[RPBE//rev-vdW-DF2] BHCl2* dissociation to BCl2* + H* at the (0001) surface of ruthenium: activation barrier from the adsorbed reactant = 0.17 eV, energy of the transition state relative to the gas-phase reactant = -0.87 eV
[RPBE//rev-vdW-DF2] reaction Nb(Cp)* → Nb* + (Cp)* on Si-terminated NbSi2(10-12) (remark: a much lower path may exist; DFT didn't follow the whole path): activation barrier from the adsorbed reactant = 3.23 eV
[rev-vdW-DF2] reaction CuO(hfac)* → Cu(hfac)* + O* on Cu(111), hfac: hexafluoroacetylacetonate (remark: this method missed its lab check): activation barrier from the adsorbed reactant = 0.40 eV
[rev-vdW-DF2] elementary step C2H2_ad → 2 CH_ad on Ir(111) with a Zn precoverage of 15.5 × 10¹⁴ atoms/cm², periodic surface cell of 1.03 square nanometres (remark: this method missed its lab check on clean surfaces' barriers; the saddle has no imaginary mode on a rigid slab): activation barrier from the adsorbed reactant = 2.21 eV, reverse activation barrier from the separately adsorbed products = 0.35 eV, energy of the transition state relative to the gas-phase reactant = 1.44 eV
[rev-vdW-DF2] the reaction CH3CH2CH2C* → CH3CH2CHC* + H* on Sc/Si-terminated ScSi(010) (axes c < a < b) (remark: this method missed its lab check; the program warned about an electronic state): activation barrier from the adsorbed reactant = 0.73 eV
[optB88-vdW//rev-vdW-DF2] the reaction CC(O)CHC(C)O* → CHC(C)O* + CCO* on Rh(211) (remark: the same calculation in rev-vdW-DF2 missed its lab check): activation barrier from the adsorbed reactant = 1.29 eV
[optB88-vdW//rev-vdW-DF2] decomposition of adsorbed CH3CH(CH3)NC(CH3)NC(CH2)CH3 to adsorbed CH3CH(CH3)NC(CH3)N and adsorbed CH3CCH2 on Al-terminated θ-CuAl2(001) (remark: the same calculation in rev-vdW-DF2 missed its lab check): activation barrier from the adsorbed reactant = 0.90 eV
[rev-vdW-DF2] the reaction AlCl3* → AlCl2* + Cl* on Al/Sc-terminated Al3Sc(111) (remark: this method missed its lab check): activation barrier from the adsorbed reactant = 0.08 eV, energy of the transition state relative to the gas-phase reactant = -1.72 eV